{"formula": "ZrTaN", "sg": "P3m1, no. 156", "case": "(01-11) surface", "xc": "r²SCAN", "surface energy γ [J m-2]": 2.0}
{"formula": "InNbO3", "sg": "Fd-3m, no. 227", "case": "(311) surface", "xc": "r²SCAN", "surface energy γ [J m-2]": 0.8}